{"formula": "monoclinic HfO2", "sg": "P21/c, #14", "case": "tungsten interstitial, charge +3, spin 1/2, about C1 symmetry, nucleus: Hf with 7 O at 2.07 to 2.21 Å, 2.85 Å from the atom with the most spin", "xc": "HSE06", "remark": "hardly checked against measurements for such a metal; the isotropic part lacks core polarization", "isotropic ¹⁷⁷Hf hyperfine coupling a [MHz]": -1.29, "axial ¹⁷⁷Hf hyperfine coupling b (A∥ = a + 2b) [MHz]": 4.21}
{"formula": "HfSiO4", "sg": "I41/amd, #141", "case": "vacancy on the hafnium sublattice, charge +1, spin 1/2, about C1 symmetry, nucleus: Hf with 8 O at 2.11 to 2.29 Å, 4.22 Å from the atom with the most spin", "xc": "DD-PBE0 on HSE06 geometries", "remark": "the state is in doubt; the isotropic part lacks core polarization", "isotropic ¹⁷⁷Hf hyperfine coupling a [MHz]": -1.26, "axial ¹⁷⁷Hf hyperfine coupling b (A∥ = a + 2b) [MHz]": 0.13}
{"formula": "HfZrO4 (hafnium zirconium oxide)", "sg": "Pc, #7", "case": "substitutional carbon on the oxygen site, polar orthorhombic phase, Hf and Zr in alternate (001) planes, charge -1, spin 1/2, on the O site with 2 Hf and 2 Zr at a mean 2.19 Å, about C1 symmetry, nucleus: Hf with 7 O at 2.04 to 2.25 Å, 4.23 Å from the atom with the most spin", "xc": "r²SCAN on HSE06 geometries", "remark": "this charge is never the stable one; the isotropic part lacks core polarization", "isotropic ¹⁷⁷Hf hyperfine coupling a [MHz]": 10.3, "axial ¹⁷⁷Hf hyperfine coupling b (A∥ = a + 2b) [MHz]": 0.62}